{"compound": "Cl6Cs2ErNa", "space_group": "Fm-3m, cubic", "method": "SOGGA", "spin polarisation near the Fermi level [%]": -99.98, "maximum local spin moment [μB]": 2.795}
{"compound": "FeMo4Nb5(101)", "space_group": "P4/mmm, tetragonal", "system": "9.3 Å thick film", "method": "DFT-HSE06", "spin polarisation near the Fermi level [%]": 5.27}
{"compound": "CrFe2Mn5", "space_group": "I4/mmm, tetragonal", "system": "neutral Fe on the Mn site (next to 2 Cr, 4 Fe and 6 Mn), 32-atom simulation cell", "method": "DFT-r2SCAN", "remark": "doubtful", "spin polarisation near the Fermi level [%]": -36.78, "total magnetization of the cell [μB]": 73.01, "maximum local spin moment [μB]": 3.591}
{"compound": "TaPd6Cu5", "system": "(010) film, about 12 Å thick ({110} on the underlying tetragonal axes), with Ni for the outermost Cu", "method": "DFT-PBEsol", "spin polarisation near the Fermi level [%]": -31.04}
{"compound": "Ni2Pt(001)", "space_group": "I41/amd, tetragonal", "system": "5.5 Å thick film", "method": "DFT-PBEsol", "remark": "doubtful", "spin polarisation near the Fermi level [%]": -56.34}
{"compound": "FeMnNi12Pt2", "space_group": "P4/mmm, tetragonal", "system": "neutral Ni vacancy defect (next to 2 Fe, 8 Ni and 2 Pt), 32-atom simulation cell", "method": "SOGGA11", "remark": "doubtful: the average over energy may be far from the value at the Fermi level itself, and can even change the other way", "spin polarisation near the Fermi level [%]": -28.11}
{"compound": "BiCu2La3O8", "space_group": "P4mm, tetragonal", "system": "Co replacing Cu (site 1 of 2), 1 of 4 replaced", "method": "SCAN+rVV10", "remark": "doubtful", "spin polarisation near the Fermi level [%]": -10.63, "total magnetization of the cell [μB]": 1.601}
{"compound": "Al8ScV4", "space_group": "I4/mmm, tetragonal", "system": "neutral Sc on the vanadium site, 26-atom simulation cell", "method": "DFT-r2SCAN", "remark": "doubtful", "spin polarisation near the Fermi level [%]": -6.92, "total magnetization of the cell [μB]": 2.707, "maximum local spin moment [μB]": 1.749}
{"compound": "Fe2TiZr(110)", "space_group": "P4/mmm, tetragonal", "system": "6.4 Å thick film", "method": "DFT-PBEsol", "remark": "doubtful", "spin polarisation near the Fermi level [%]": -45.59}
{"compound": "HfCoAl2", "space_group": "P4/mmm", "system": "neutral B interstitial, 32-atom cell", "method": "r²SCAN+rVV10", "remark": "doubtful", "spin polarisation near the Fermi level [%]": -9.78, "total magnetization of the cell [μB]": 5.628}
{"compound": "Ru2Ni3Pt5Pd2", "space_group": "Imm2", "method": "DFT-HSE06", "spin polarisation near the Fermi level [%]": -26.56, "maximum local spin moment [μB]": 2.041}
{"compound": "6R-tantalum diselenide", "system": "Cr replacing Ta (site 1 of 2), 1 of 8 replaced", "method": "optB88-vdW", "spin polarisation near the Fermi level [%]": -3.54, "total magnetization of the cell [μB]": 2.576, "maximum local spin moment [μB]": 2.652}
{"compound": "NbO4V", "space_group": "I-4m2, tetragonal", "system": "P replacing O (next to 1 Nb and 2 V), 1 of 20 replaced", "method": "DFT-r2SCAN", "spin polarisation near the Fermi level [%]": 70.85, "total magnetization of the cell [μB]": 6.652, "maximum local spin moment [μB]": 1.624}
{"compound": "Cr3W", "space_group": "Fm-3m, cubic", "system": "neutral W on the Cr site (next to 8 Cr), 32-atom simulation cell", "method": "DFT-PBEsol", "spin polarisation near the Fermi level [%]": -1.09, "maximum local spin moment [μB]": 0.209}
{"compound": "ZrCoNiZn", "space_group": "F-43m", "system": "neutral Co-on-Ni antisite, 32-atom cell", "method": "DFT-r2SCAN", "spin polarisation near the Fermi level [%]": 44.65, "maximum local spin moment [μB]": 1.163}
{"compound": "Co3Zn(110)", "space_group": "P4/mmm, tetragonal", "system": "5.3 Å thick film", "method": "SOGGA", "remark": "doubtful", "spin polarisation near the Fermi level [%]": -74.30}
{"compound": "Cu5Ni3Pt2", "space_group": "P-6m2, hexagonal", "system": "Au replacing Pt, 16.7% Au-doped", "method": "DFT-PBEsol", "remark": "doubtful", "spin polarisation near the Fermi level [%]": -12.42, "total magnetization of the cell [μB]": 1.249}
{"compound": "MgO10V4", "space_group": "Amm2, orthorhombic", "system": "Cr replacing vanadium (8-fold site), 25% Cr-doped", "method": "DFT-r2SCAN", "spin polarisation near the Fermi level [%]": 80.98, "total magnetization of the cell [μB]": 3, "maximum local spin moment [μB]": 0.975}
{"compound": "Cu4Ni4Pd(001)", "space_group": "I4/mmm, tetragonal", "system": "7.1 Å thick film", "method": "DFT-PBEsol", "remark": "doubtful", "spin polarisation near the Fermi level [%]": -61.59}
{"compound": "GdTe3", "system": "Se substituting for Te (6-fold site) in a sheet, 1 in 24", "method": "DFT-PBEsol", "remark": "doubtful", "spin polarisation near the Fermi level [%]": -13.26}
{"compound": "delafossite PdCoO2", "space_group": "R-3m", "system": "Nb substituting for Co, 25% Nb", "method": "DFT-HSE06", "spin polarisation near the Fermi level [%]": -12.49, "total magnetization of the cell [μB]": 2.006, "maximum local spin moment [μB]": 0.421}
{"compound": "CrO2Sn", "space_group": "R-3m, rhombohedral", "system": "F replacing O, 1 of 14 replaced", "method": "DFT-r2SCAN", "spin polarisation near the Fermi level [%]": 6.95, "total magnetization of the cell [μB]": 20.76, "maximum local spin moment [μB]": 2.638}
{"compound": "CoHfRhSc(110)", "space_group": "F-43m, cubic", "system": "6.7 Å thick film", "method": "DFT-r2SCAN", "spin polarisation near the Fermi level [%]": 1.74, "maximum local spin moment [μB]": 1.454}
{"compound": "Cu2NiRu(11-20)", "space_group": "R3m, rhombohedral", "system": "6.4 Å thick film", "method": "DFT-HSE06", "spin polarisation near the Fermi level [%]": -16.36, "maximum local spin moment [μB]": 1.192}